Simulation summary

Formula  Symmetry  Theory  Remark  Result
AlGdO$_2$  P2$_1$/c  r2SCAN  -  mass density 7.06 g/cm3; energy above the lowest-energy combination of other phases 87 meV/atom; E$_{coh}$ 6.33 eV atom⁻¹; D(E$_F$) 0.06 per eV per atom
Rh$_8$La$_3$Li  R3m  r2SCAN  -  mean atomic volume 18.1 Å³ per atom
Re$_2$K$_4$OCl$_{10}$  I4/mmm  HSE06  -  theoretical energy band gap 2.63 eV
PtSi$_2$O$_6$  P-1  r2SCAN  -  ΔE$_f$ -2.18 eV atom⁻¹
Cs$_4$GeO$_3$N$_2$H$_4$  P2$_1$/c  HSE06  -  theoretical minimum direct energy gap 3.80 eV
LaFeGeH  P4/nmm  PBEsol  -  modulus of elasticity in shear 50 GPa; tensile modulus 126 GPa
PdNi$_2$Fe$_2$As$_4$  Cm  r²SCAN+rVV10  the magnetic order is undecided  site magnetic moment (max.) 2.93 μ_B; spin polarization ratio at the Fermi energy (absolute value) 8 %
Mn$_9$Na$_2$SiO$_{12}$  P3m1  r²SCAN+U  -  ΔE$_f$ -2.02 eV atom⁻¹
Sn$_2$In$_2$S$_5$  C2/m  r²SCAN+rVV10  -  ΔE$_f$ -0.61 eV atom⁻¹
Sn$_2$CaBaSb$_4$  Cmme  r2SCAN  -  mass density 5.87 g/cm3; energy above the lowest-energy combination of other phases 57 meV/atom; E$_{coh}$ 3.17 eV atom⁻¹; D(E$_F$) 0.14 per eV per atom
α-diplatinum silicide  -  r2SCAN  -  theoretical energy band gap 0.00 eV
Fe$_4$MnN$_5$  R3m  r2SCAN  -  site magnetic moment (max.) 3.13 μ_B; volume magnetization μ$_{0M}$ 0.00 T; spin polarization ratio at the Fermi energy (absolute value) 0.00 %; ferromagnetic stabilization energy relative to the lowest competing magnetic order -223 meV per magnetic atom